DFT results

PBE0@PBE predicts that Cd4SSe3 (Pm) has a calculated electronic band gap of 2.26 eV. mBJ predicts that PbSrTi2O6 (#123) has a calculated electronic band gap of 2.25 eV. When Pb0.5Sr0.5TiO3 (alloy) is measured, the optical gap is 3.55 eV (film). revPBE predicts that a sheet of ordered MoS1.5Se0.5 (+1% biaxial strain in its plane) has a calculated electronic band gap of 1.53 eV. PBE+SOC gives KAlF4 (#119) a calculated electronic band gap of 6.36 eV. DFT (PBEsol) gives NiP (Cmcm) a calculated electronic band gap of 0.00 eV. DFT-LDA gives CoPbH3 (#63) (at 4 GPa) a calculated electronic band gap of 0.00 eV. HSE06@PBE gives ordered GeSe0.5Te0.5 (#8) (+0.75% uniaxial strain along [010]) a calculated electronic band gap of 0.62 eV. PBE0@PBE predicts that NaYZr2O6 (#38) has a calculated electronic band gap of 5.71 eV.